Simulation summary

Crystal & Case & Functional & Remark & Result \\
\hline
amorphous Ga-Zn-O with Ga:Zn = 2:1 & Ga atom (bonded to 4 O; 3.93 Å from the defect) at interstitial H (charge -1; as a hydroxyl; nearest metals Zn at 2.3 Å, Ga at 2.4 Å, Ga at 2.5 Å, Zn at 2.6 Å and Ga at 3.3 Å) & HSE06 on r2SCAN geometries & such values missed their lab check; a learned potential made the glass; it may ionize in a larger cell; metals trap two of the electrons & quadrupole coupling C_Q of ⁷¹Ga -15.2 MHz \\
amorphous Ga-Zn oxide (Ga:Zn = 5:1) & Ga atom (bonded to 4 O; 3.32 Å from the defect) at an O vacancy holding one H (charge +1; as H on metal; the missing O was bonded to 3 Ga; nearest metals Ga at 1.7 Å, Ga at 1.8 Å, Ga at 2.6 Å, Ga at 3.3 Å and Ga at 3.4 Å) & r2SCAN & such values missed their lab check; a learned potential made the glass; includes a lasting rearrangement of the glass & quadrupole coupling C_Q of ⁷¹Ga 26.2 MHz; field-gradient asymmetry η 0.80 \\
amorphous In-Ga-O with In:Ga = 1:5 & Ga atom (bonded to 4 O; 3.40 Å from the defect) at an O vacancy holding one H (charge -1; as H on metal; the missing O was bonded to 1 In and 2 Ga; nearest metals Ga at 1.4 Å, Ga at 1.6 Å, In at 2.4 Å, Ga at 2.8 Å and Ga at 3.4 Å) & r2SCAN & such values missed their lab check; a learned potential made the glass; metals trap two of the electrons, and in HSE06 such forms are almost never as stable as charge +1 & quadrupole coupling C_Q of ⁷¹Ga 10.6 MHz; field-gradient asymmetry η 0.71 \\
amorphous In-Ga-Zn oxide (In:Ga:Zn = 1:4:1) & Ga atom (bonded to 4 O; 2.47 Å from the defect) at an O vacancy (charge +2; the missing O was bonded to 1 In and 2 Ga; nearest metals In at 1.8 Å, Ga at 2.2 Å, Ga at 2.5 Å, In at 3.2 Å and Ga at 3.5 Å) & HSE06 on r2SCAN geometries & such values missed their lab check; a learned potential made the glass; includes a lasting rearrangement of the glass & quadrupole coupling C_Q of ⁷¹Ga -15.3 MHz \\
amorphous 2:3:1 indium-gallium-zinc oxide & Ga atom (bonded to 5 O; 2.92 Å from the defect) at an O vacancy holding one H (charge -1; as H on metal; the missing O was bonded to 2 In, 1 Ga and 1 Zn; nearest metals In at 1.7 Å, Zn at 2.2 Å, Ga at 2.3 Å, In at 3.1 Å and Ga at 3.4 Å) & HSE06 on r2SCAN geometries & such values missed their lab check; a learned potential made the glass; it may ionize in a larger cell; metals trap two of the electrons, and in HSE06 such forms are almost never as stable as charge +1 & quadrupole coupling C_Q of ⁷¹Ga 12.3 MHz \\
amorphous In-Ga-O with In:Ga = 1:2 & Ga atom (with a share of the trapped electrons; neighbours O at 1.85, 1.90 and 1.96 Å; nearest metal In at 2.70 Å; 1.51 Å from the defect) at an O vacancy (charge 0; the missing O was bonded to 1 In and 2 Ga; nearest metals Ga at 1.5 Å, In at 1.9 Å, Ga at 2.4 Å, In at 3.2 Å and Ga at 3.6 Å) & LAK on r2SCAN geometries & such values missed their lab check; a learned potential made the glass; the sign means little, as η is near 1 & quadrupole coupling C_Q of ⁷¹Ga 16.1 MHz; field-gradient asymmetry η 0.96 \\